Calculated properties

When an O atom (bonded to 3 Ga; 2.76 Å from the defect) (the higher in coupling of 2 such) at an O vacancy holding one H (charge -1; as H on metal; the missing O was bonded to 3 Ga; nearest metals Ga at 1.6 Å, Ga at 2.1 Å, Ga at 2.2 Å, Zn at 3.2 Å and Ga at 3.6 Å) in amorphous Ga-Zn mixed oxide with a molar Ga-to-Zn ratio of 5:1 is calculated with r2SCAN meta-GGA (remark: such values missed their lab check; a learned potential made the glass; metals trap two of the electrons), the nuclear quadrupole coupling constant C_Q of ¹⁷O is 5.94 MHz and the asymmetry parameter η of the electric field gradient tensor is 0.12.
We ran RPBE ΔSCF on r2SCAN+rVV10 geometries on an N atom (bonded to C and Mo) of intact adsorbed Mo(NtBu)2(NMe2)2 on bare Cu(111) (coverage 0.67 per nm²) (remark: its lab check passed, but had no case like this; a charge-transfer final state, so the main line may lie higher) and found that its BE(N 1s) relative to the Fermi edge with single-line experimental calibration is 397.25 eV.
When a Hf atom (in Cl2Hf; bonded to 2 Cl, and to 4 O of the surface) of the adsorbed product of the step O-H* + O-HfCl3* → (O)2HfCl2* + HCl (earlier: HfCl4 binds at O-H and loses Cl as HCl) on amorphous HfO2 with 6.7 OH groups/nm² (coverage = 0.84/nm2) is calculated with r2SCAN ΔSCF on r2SCAN+rVV10 geometries (remark: its lab check passed, but had no case like this; one small patch, and a learned potential made the glass; the product may have lower forms; less sure for a transition metal in a compound), the Hf 4f7/2 BE shift from the substrate signal is 0.50 eV, the Hf 4f7/2 core-level shift excluding final-state screening, relative to the same line of the substrate is 0.26 eV and the screening component of the substrate-referenced hafnium 4f7/2 binding-energy shift is 0.24 eV.
We ran r2SCAN+rVV10 on the etch step (*O)SiF3 + H2O(g) → *OH + SiF3(OH)(g) (H2O breaking the last Si-O back bond; once the site has reacted with 3 HF) on α-quartz SiO2(0001), fully dehydroxylated, Si–O–Si bridged (simulation box with 1.44 nm² in-plane area) and found that its Si-O distance at the transition state (a bond that the reaction forms) is 1.73 Å, its O-H distance at the transition state (a bond that the reaction forms) is 1.25 Å, its oxygen–hydrogen separation in the transition state for the bond that breaks is 1.18 Å, its silicon–oxygen separation in the transition state for the bond that breaks is 1.91 Å and its lower bound on the imaginary frequency of the transition state is 1060 cm^-1.
We ran a mean-field microkinetic model on optB88-vdW//rev-vdW-DF2 (worse than guessing on published processes) on thermal-mode ALD of Ti5Si3, step 1 Ti(C6H6)2, step 2 Si2Cl6, step 3 H2, on the Ti5Si3(0001) growth surface with both Si and Ti in the terminating layer (doses: 10 Pa for 2 s then 100 Pa for 10 s then 100 Pa for 10 s, with 5 s purges) (remark: this model missed its lab check; growth from the precursor alone may be false; the model has no sink for the precursor's carbon, so any that stays limits growth; some by-products' volatility is assumed; saturation is unsure, as dense layers rebuild the surface; etching, with solid C favoured; that may be false, as this functional puts deposition too far uphill; the amount may depend on the film's assumed reach) and found that its net areal density of Si atoms added per cycle at 400 °C is -5.6 atoms/nm² and its net areal density of Ti atoms added per cycle at 400 °C is -9.4 atoms/nm².
We ran HSE06 (partly with r2SCAN force constants) + T-matrix and Boltzmann transport on Se on O's site in β-Ga2O3 (space group C2/m) (threefold (two octahedral Ga neighbors) O site, charge +2, Se relaxed off the site, no free-carrier scattering, 1e20 defects/cm³, averaged over directions) (remark: the same calculation in r2SCAN missed its lab check on dopants that give free carriers; the defect's scattering is probably a little low; probably a little high, from the phonon mesh) and found that its suppression of the phonon thermal conductivity at room temperature is 26 % and its defect contribution to the thermal resistivity at room temperature is 22 m K/kW.
We ran ωB97M-V/C-PCM//B3LYP-D4 with no outer waters on the 2-electron reduction of aqueous [Sn(C6H5O7)(OH)2(H2O)]⁻ to [Sn(C6H5O7)(H2O)]⁻ with uptake of 2 H⁺ and loss of 2 H2O (ligand, in any protonation state: citrate) (remark: the same calculation in ωB97M-V/SMD missed its lab check) and found that its standard reduction potential E° versus the standard hydrogen electrode is 0.26 V.
We ran HSE06 on r2SCAN geometries on an In atom (bonded to 5 O at 2.04 to 2.14 Å) in amorphous phase of In-Ga-Zn-O with 2:3:1 cation stoichiometry (defect-free, melt-quenched sample 4) (remark: such values missed their lab check, which had only other elements; a learned potential made the glass) and found that its ¹¹⁵In quadrupolar coupling constant C_Q is 187 MHz.
We ran HSE06 hybrid DFT on oxygen vacancy in amorphous In–Ga–Zn–O (In:Ga:Zn = 1:3:6) (averaged over sites) (remark: a learned potential made the glass; not checked against measurements; the RPA puts such levels lower in energy; some of its traps are shallow in r2SCAN, and may ionise in a larger cell) and found that its E_CBM - E(2+/0) is 0.06 eV and its thermodynamic transition level ε(+2/0) measured downwards from the CBM, after any downhill hop in each charge state is 0.01 eV.
When trisilylamine adsorbed on fluorinated bixbyite In2O3(111), with 3.4 bridging F per nm² (0.56 intact molecules per nm²) is calculated with r2SCAN+rVV10 (remark: at best metastable, as a reacted form is lower in r2SCAN+rVV10; a bond of the surface opens), the shortest N_ads–In_surf bond distance is 2.47 Å, the shortest Si_ads–F_surf bond distance is 1.78 Å, the largest change in d(Si–N) from the free to the adsorbed molecule is 0.178 Å and the largest change in d(Si–H) from the free to the adsorbed molecule is 0.052 Å.
When a C atom (bonded to 3 H and O; one of 4 alike) of intact adsorbed Ti(OMe)4 on Ir(111) surface with a 1/4 ML (2×2) oxygen overlayer in fcc hollow sites (coverage = 0.98/nm2) is calculated with PBEsol ΔSCF on r2SCAN+rVV10 geometries (remark: not checked against measurements; a bond of the surface opens), the core-level C 1s binding-energy shift (relative to C bonded to 3 H and O in gaseous Ti(OMe)4, after adding the adsorbate-free surface's work function) is -0.92 eV.
We ran ωB97M-V//r2SCAN+rVV10 on the reaction Hf* + 4 F* + HCOOH(g) → Hf vacancy + HfF3(HCOO)(g) + HF(g) at a top Hf atom (originally bonded to 6 F) on amorphous-phase HfOF2 (periodic surface cell, 1.39 nm² in area) (remark: r2SCAN+rVV10 missed its lab check on which materials etch; one site of one small amorphous model) and found that its overall reaction energy per atom removed is 3.22 eV.
We ran HSE06 hybrid DFT on interstitial O near the interface of orthorhombic Hf0.5Zr0.5O2(100) on amorphous SiO2 (1.6 Å into the orthorhombic Hf0.5Zr0.5O2 from interface 2, bonded to 2 Hf + 1 O + 1 Zr at charge +2, bonded to 1 Hf + 2 Zr at charge -2, Fermi level at the VBM of orthorhombic Hf0.5Zr0.5O2, against O2 molecules) (remark: one site in one model; includes a wider rearrangement of the stack; the defect moves or rebonds away from this site; not checked against measurements) and found that its formation energy of the -1 charge state is 3.81 eV and its formation energy of the -2 charge state is 5.23 eV.
We ran r2SCAN on r2SCAN+rVV10 geometries on the reaction Si-OH + HBr → Si-Br + H2O of one molecule with one Si-OH bond in amorphous SiO2 with one OH group to six Si (modelled as Si36O75H6) (at one 1.62 Å bond picked for a low transition state, with the attacked Si bonded to 4 O, and the leaving O to 1 H and 1 Si at an angle of 124° to the bond) (remark: not checked against measurements; the glass is a bond-switching model) and found that its energy of the molecular precursor state relative to the gas-phase molecule plus the empty glass is 0.23 eV.
When a supported Pd_6 cluster on bare ZrN(100) (unreacted with the surface) is calculated with DFT (PBEsol) (remark: the same calculation in r2SCAN+rVV10 missed its lab check; the flat form isn't level), the heaped or upright form energy, taken relative to the flat-lying form is -0.47 eV.
We ran rev-vdW-DF2 on the reaction Ru(C2H5)Cp(CO)2* + O* → Ru(C2H4)Cp(CO)2* + OH* on Ru(10-11) (remark: this method puts whole depositions too far uphill; a ligand is bound by another atom than usual; an adsorbate's ring lies on the surface, and has nearly left its metal) and found that its energy change of the surface reaction, each species adsorbed on its own is -1.10 eV.
We ran rev-vdW-DF2 on solid Zr(C15H39N4Si3)(Me) (C15H39N4Si3 has SMILES C[Si](C)(C)[N-]CCN(CC[N-][Si](C)(C)C)CC[N-][Si](C)(C)C) (crystalline molecular solid, Pbca phase, Z = 8 per primitive cell) and found that its ρ_calc is 1.237 g/cm^3, its shortest lattice parameter is 15.770 Å, its median of the three unit-cell edge lengths is 17.649 Å and its max(a, b, c) is 17.978 Å.
We ran harmonic transition-state theory on rev-vdW-DF2 on Al(CH3)2Cl* → Al(CH3)2* + Cl* on Al/Ni-terminated NiAl(110) with 7.5 preadsorbed CH3 per nm² (slab area 0.94 × 10⁻¹⁴ cm² per cell) (remark: this method missed its lab check on clean surfaces' barriers; the layer has a lower arrangement that the search missed; the barrier may be far too high, as the path may not begin at the reactant's lowest pose; the layer rearranges into a higher form than its reference, and a lower one may exist; any barrier to entering the layer is left out) and found that its base-10 logarithm of the reaction probability per incident gas molecule at 300 °C, if not blocked by the layer is -9.5.
We ran HSE06 hybrid DFT on As on Ga's site next to Zn on Ga's site in zinc-blende GaAs (space group F-43m) (in its lowest form at each charge) and found that its relaxation volume for q = +1, EF at the VBM is 3.8 Å³, its V_rel (q = +1, EF = CBM) is 22.5 Å³, its minimum dE_f/dε over defect orientations for biaxial tensile strain in the (001) plane, q = +1, EF at the VBM is -21 meV/%, its biaxial strain coefficient of the defect formation energy ((001) plane, tensile positive), highest value over all orientations, charge state +1, Fermi energy at the valence-band edge is -19 meV/%, its strain derivative of the defect formation energy for uniaxial stress along [110] (tensile strain positive), charge state +1, EF at the VBM, minimum over defect orientations is -10 meV/% and its strain coefficient of the formation energy (tension positive) for uniaxial loading along [110] with free lateral relaxation, most positive over orientations, charge +1, Fermi level at EV is -9 meV/%.
We ran PBEsol on HSE06 geometries on F on the O site adjacent to Ga on the Hf site in HZO (space group Pc) (polar orthorhombic phase, Hf and Zr in alternate (001) planes, charge -1, spin 1/2, on the O site with 2 Hf and 1 Zr at a mean 2.11 Å, about C1 symmetry, nucleus: F with 1 Hf at 2.07 Å and 1 Zr at 2.20 Å, part of the defect, 2.54 Å from the atom with the most spin) (remark: this charge is never the stable one) and found that its net spin within the atom's Voronoi cell is 0.035 electrons.
We ran DD-RSH-CAM on Ni on the Cd site in Mg3CdTe4 (space group P-43m) (alloy with ordered site occupancies) and found that its nearest-neighbor Ni-Te distance (charge state 0) is 2.71 Å, its Ni dopant offset from the lattice site at q = 0 is 0.09 Å, its nearest-neighbor Ni-Te distance (charge state -1) is 2.66 Å and its Ni dopant offset from the lattice site at q = -1 is 0.03 Å.
When acetylacetone (enol) adsorbed on fluorinated anatase TiO2(001), with 4.7 terminal F per nm² (0.78 intact molecules per nm²) is calculated with rev-vdW-DF2//r2SCAN+rVV10 (remark: not checked against measurements; the real surface's reconstruction is left out), the E_slab+ads − E_slab − E_ads,free is -1.04 eV.
We ran optB86b-vdW on r2SCAN geometries on interstitial V in TiB2 (space group P6/mmm) (remark: not checked against measurements; may not be converged with the cell's size) and found that its V defect formation energy (reference: elemental bulk V) is 9.61 eV.
When vacancy-mediated Ag diffusion in trimolybdenum silicide (space group Pm-3n) (substituting for Mo, as a complex with a vacant Mo site) is calculated with PBEsol on r2SCAN geometries (remark: not checked against measurements; an upper bound; activation energies built on it missed their lab check), the diffusion barrier along [010] is 3.37 eV, the upper bound on the migration barrier for three-dimensional diffusion is 3.62 eV and the energy of the highest solute–vacancy exchange transition state above the lowest-energy solute–vacancy pair is 1.88 eV.